Computed values

- tetragonal ErRuAuSn (I-4m2): PBEsol+DMFT max. long-lived d moment (PM state) 0.259 Bohr magnetons, max. d-shell μ_inst 1.469 Bohr magnetons, ratio of the quasiparticle effective mass to the band mass 1.202
- monoclinic Hf2Co4Ga3 (C2/m): PBEsol+DMFT max. long-lived d moment (PM state) 0.464 Bohr magnetons, max. d-shell μ_inst 1.456 Bohr magnetons, ratio of the quasiparticle effective mass to the band mass 1.754